Calculated properties

Compound, Space group, Functional, Remark, Calculated band gap E_g [eV]
La3TiP5, "P6_3/mcm, No. 193", r2SCAN, -, 0.00
AgGeTaO5, "C2/c, No. 15", r2SCAN, -, 2.70
Cs3Er2Br9, "R-3c, No. 167", r2SCAN+rVV10, 4f levels left out, 4.54
SrCaZnP2, "Cmc2_1, No. 36", r2SCAN, -, 1.17
Zr3CN2, P-3m1, r2SCAN, -, 0.00
Nb5Te4, "I4/m, No. 87", r2SCAN, -, 0.00
MgCoP4O12, "C2/c, No. 15", r2SCAN+U, -, 3.83
LiGdSe2, "R-3m, No. 166", r2SCAN, -, 2.00
Ba2Ni(PO4)2, "P2_1/c, No. 14", r2SCAN+U, -, 4.29
Mn(BF4)F, "C2/c, No. 15", r2SCAN+U, -, 4.94
GeTe2F12, "Pnnm, No. 58", r2SCAN+rVV10, -, 5.57
Ba3CrSn2O9, "C2/m, No. 12", r2SCAN+U, -, 0.71